AMSET without the carriers' screening of phonons (r²SCAN's bands fitted to HSE06's, with spin-orbit coupling) run on Tl2CuZnScTe4 [R3m], temperature: 600, bands: hse06, carriers: holes, doping: 19 finished: Seebeck coefficient with 10¹⁹ holes per cm³ at 600 K by AMSET = 310 μV/K, peak power factor with holes at 600 K by AMSET = 6.3 μW/(cm K²), peak power factor with holes at 600 K by AMSET along the best axis = 8.1 μW/(cm K²), ratio of the best axis's peak power factor with holes at 600 K by AMSET to the worst axis's at that doping = 3.2, peak figure of merit with holes at 600 K for an assumed lattice = 0.30
AMSET without the carriers' screening of phonons (r²SCAN's bands fitted to HSE06's, with spin-orbit coupling) run on Cu2HgTiSe4 [I-42m], temperature: 600, bands: hse06, carriers: holes, doping: 19 finished: Seebeck coefficient with 10¹⁹ holes per cm³ at 600 K by AMSET = 504 μV/K, peak power factor with holes at 600 K by AMSET = 20.6 μW/(cm K²), peak power factor with holes at 600 K by AMSET along the best axis = 23.1 μW/(cm K²), ratio of the best axis's peak power factor with holes at 600 K by AMSET to the worst axis's at that doping = 1.4, peak figure of merit with holes at 600 K for an assumed lattice = 0.75
AMSET without the carriers' screening of phonons (r²SCAN's bands fitted to HSE06's, with spin-orbit coupling) run on tetragonal In2HgTe4 [P-42m], temperature: 600, bands: hse06, carriers: holes, doping: 19 finished: Seebeck coefficient with 10¹⁹ holes per cm³ at 600 K by AMSET = 410 μV/K, peak power factor with holes at 600 K by AMSET = 12.9 μW/(cm K²), peak power factor with holes at 600 K by AMSET along the best axis = 12.9 μW/(cm K²), ratio of the best axis's peak power factor with holes at 600 K by AMSET to the worst axis's at that doping = 1.0, peak figure of merit with holes at 600 K for an assumed lattice = 0.55
AMSET without the carriers' screening of phonons (r²SCAN's bands fitted to HSE06's, with spin-orbit coupling) run on Sr2CdSb2 [Cmc21], temperature: 600, bands: hse06, carriers: holes, doping: 19 finished: Seebeck coefficient with 10¹⁹ holes per cm³ at 600 K by AMSET = 330 μV/K, peak power factor with holes at 600 K by AMSET = 9.6 μW/(cm K²), peak power factor with holes at 600 K by AMSET along the best axis = 11.7 μW/(cm K²), ratio of the best axis's peak power factor with holes at 600 K by AMSET to the worst axis's at that doping = 1.4, peak figure of merit with holes at 600 K for an assumed lattice = 0.43
AMSET without the carriers' screening of phonons (r²SCAN's bands fitted to HSE06's, with spin-orbit coupling) run on AgCu3O2 [Cmce], temperature: 600, bands: hse06, carriers: holes, doping: 19 finished: Seebeck coefficient with 10¹⁹ holes per cm³ at 600 K by AMSET = 407 μV/K, peak power factor with holes at 600 K by AMSET = 7.8 μW/(cm K²), peak power factor with holes at 600 K by AMSET along the best axis = 9.3 μW/(cm K²), ratio of the best axis's peak power factor with holes at 600 K by AMSET to the worst axis's at that doping = 1.3, peak figure of merit with holes at 600 K for an assumed lattice = 0.28
AMSET without the carriers' screening of phonons (r²SCAN's bands fitted to HSE06's, with spin-orbit coupling) run on Sr3LuBi3 [P213], temperature: 600, bands: hse06, carriers: holes, doping: 19 finished: Seebeck coefficient with 10¹⁹ holes per cm³ at 600 K by AMSET = 229 μV/K, peak power factor with holes at 600 K by AMSET = 8.4 μW/(cm K²), peak power factor with holes at 600 K by AMSET along the best axis = 8.4 μW/(cm K²), ratio of the best axis's peak power factor with holes at 600 K by AMSET to the worst axis's at that doping = 1.0, peak figure of merit with holes at 600 K for an assumed lattice = 0.38
AMSET without the carriers' screening of phonons (r²SCAN's bands fitted to HSE06's, with spin-orbit coupling) run on monoclinic CdAg4Si2Te7 [C2], temperature: 600, bands: hse06, carriers: holes, doping: 19 finished: Seebeck coefficient with 10¹⁹ holes per cm³ at 600 K by AMSET = 333 μV/K, peak power factor with holes at 600 K by AMSET = 10.5 μW/(cm K²), peak power factor with holes at 600 K by AMSET along the best axis = 13.4 μW/(cm K²), ratio of the best axis's peak power factor with holes at 600 K by AMSET to the worst axis's at that doping = 2.0, peak figure of merit with holes at 600 K for an assumed lattice = 0.45
AMSET without the carriers' screening of phonons (r²SCAN's bands fitted to HSE06's, with spin-orbit coupling) run on tetragonal Ga2ZnIr [P42nm], temperature: 600, bands: hse06, carriers: holes, doping: 19 finished: Seebeck coefficient with 10¹⁹ holes per cm³ at 600 K by AMSET = 319 μV/K, peak power factor with holes at 600 K by AMSET = 18.9 μW/(cm K²), peak power factor with holes at 600 K by AMSET along the best axis = 33.1 μW/(cm K²), ratio of the best axis's peak power factor with holes at 600 K by AMSET to the worst axis's at that doping = 2.8, peak figure of merit with holes at 600 K for an assumed lattice = 0.75
AMSET without the carriers' screening of phonons (r²SCAN's bands fitted to HSE06's, with spin-orbit coupling) run on rhombohedral CaSb2Te4 [R-3m], temperature: 600, bands: hse06, carriers: holes, doping: 19 finished: Seebeck coefficient with 10¹⁹ holes per cm³ at 600 K by AMSET = 281 μV/K, peak power factor with holes at 600 K by AMSET = 4.1 μW/(cm K²), peak power factor with holes at 600 K by AMSET along the best axis = 5.6 μW/(cm K²), ratio of the best axis's peak power factor with holes at 600 K by AMSET to the worst axis's at that doping = 5.2, peak figure of merit with holes at 600 K for an assumed lattice = 0.21
AMSET without the carriers' screening of phonons (r²SCAN's bands fitted to HSE06's, with spin-orbit coupling) run on tetragonal GaZn2AgTe4 [I-42m], temperature: 600, bands: hse06, carriers: holes, doping: 19 finished: Seebeck coefficient with 10¹⁹ holes per cm³ at 600 K by AMSET = 365 μV/K, peak power factor with holes at 600 K by AMSET = 16.5 μW/(cm K²), peak power factor with holes at 600 K by AMSET along the best axis = 16.7 μW/(cm K²), ratio of the best axis's peak power factor with holes at 600 K by AMSET to the worst axis's at that doping = 1.0, peak figure of merit with holes at 600 K for an assumed lattice = 0.64
AMSET without the carriers' screening of phonons (r²SCAN's bands fitted to HSE06's, with spin-orbit coupling) run on monoclinic ordered Cd0.5Zn0.5Sb [P21/c], temperature: 600, bands: hse06, carriers: holes, doping: 19 finished: Seebeck coefficient with 10¹⁹ holes per cm³ at 600 K by AMSET = 274 μV/K, peak power factor with holes at 600 K by AMSET = 22.7 μW/(cm K²), peak power factor with holes at 600 K by AMSET along the best axis = 34.7 μW/(cm K²), ratio of the best axis's peak power factor with holes at 600 K by AMSET to the worst axis's at that doping = 2.7, peak figure of merit with holes at 600 K for an assumed lattice = 0.79
AMSET without the carriers' screening of phonons (r²SCAN's bands fitted to HSE06's, with spin-orbit coupling) run on tetragonal Au3Zn2CuSi2Te8 [P-4], temperature: 600, bands: hse06, carriers: holes, doping: 19 finished: Seebeck coefficient with 10¹⁹ holes per cm³ at 600 K by AMSET = 355 μV/K, peak power factor with holes at 600 K by AMSET = 19.3 μW/(cm K²), peak power factor with holes at 600 K by AMSET along the best axis = 19.9 μW/(cm K²), ratio of the best axis's peak power factor with holes at 600 K by AMSET to the worst axis's at that doping = 1.1, peak figure of merit with holes at 600 K for an assumed lattice = 0.77
AMSET without the carriers' screening of phonons (r²SCAN's bands fitted to HSE06's, with spin-orbit coupling) run on hexagonal MgNa2Si [P63/mmc], temperature: 600, bands: hse06, carriers: holes, doping: 19 finished: Seebeck coefficient with 10¹⁹ holes per cm³ at 600 K by AMSET = 215 μV/K, peak power factor with holes at 600 K by AMSET = 49.1 μW/(cm K²), peak power factor with holes at 600 K by AMSET along the best axis = 72.7 μW/(cm K²), ratio of the best axis's peak power factor with holes at 600 K by AMSET to the worst axis's at that doping = 35.8, peak figure of merit with holes at 600 K for an assumed lattice = 1.49
AMSET without the carriers' screening of phonons (r²SCAN's bands fitted to HSE06's, with spin-orbit coupling) run on tetragonal Pb4CaSe5 [I4/mmm], temperature: 600, bands: hse06, carriers: holes, doping: 19 finished: Seebeck coefficient with 10¹⁹ holes per cm³ at 600 K by AMSET = 294 μV/K, peak power factor with holes at 600 K by AMSET = 20.0 μW/(cm K²), peak power factor with holes at 600 K by AMSET along the best axis = 23.1 μW/(cm K²), ratio of the best axis's peak power factor with holes at 600 K by AMSET to the worst axis's at that doping = 1.6, peak figure of merit with holes at 600 K for an assumed lattice = 0.52
AMSET without the carriers' screening of phonons (r²SCAN's bands fitted to HSE06's, with spin-orbit coupling) run on tetragonal ThBiNSe2 [P4/nmm], temperature: 600, bands: hse06, carriers: holes, doping: 19 finished: Seebeck coefficient with 10¹⁹ holes per cm³ at 600 K by AMSET = 48 μV/K, peak power factor with holes at 600 K by AMSET = 16.5 μW/(cm K²), peak power factor with holes at 600 K by AMSET along the best axis = 24.7 μW/(cm K²), ratio of the best axis's peak power factor with holes at 600 K by AMSET to the worst axis's at that doping = 124.5, peak figure of merit with holes at 600 K for an assumed lattice = 0.65
AMSET without the carriers' screening of phonons (r²SCAN's bands fitted to HSE06's, with spin-orbit coupling) run on KTlBi2Te4 [R-3m], temperature: 600, bands: hse06, carriers: holes, doping: 19 finished: Seebeck coefficient with 10¹⁹ holes per cm³ at 600 K by AMSET = 51 μV/K, peak power factor with holes at 600 K by AMSET = 3.6 μW/(cm K²), peak power factor with holes at 600 K by AMSET along the best axis = 5.3 μW/(cm K²), ratio of the best axis's peak power factor with holes at 600 K by AMSET to the worst axis's at that doping = 45.8, peak figure of merit with holes at 600 K for an assumed lattice = 0.19